Calculated properties

compound & case & method & remark & result \\
\hline
clean Co(0001) surface after uptake of 14.3 Cl atoms/nm² & reaction HCl(g) → Cl(surface) + 1/2 H2(g), 0.63 nm² cell & rev-vdW-DF2//r²SCAN+rVV10 & r2SCAN+rVV10 missed its lab check; a rebuilt layer, which a real surface needn't reach & avg. reaction energy, zero to current coverage -0.66 eV \\
GaP & Ga-site Au, charge +1, spin 3/2, about Td symmetry, nucleus: Ga with 4 P at 2.35 to 2.37 Å, 3.85 Å from the atom with the most spin, mean of 12 alike & HSE & the ground state is unsure & atomic spin population (Voronoi partitioning) 0.015 electrons; site-projected net spin of s character (PAW sphere) -0.002 electrons; p contribution to the site's PAW-sphere spin magnetisation 0.007 electrons; d-orbital spin population in the atom's PAW sphere 0.011 electrons \\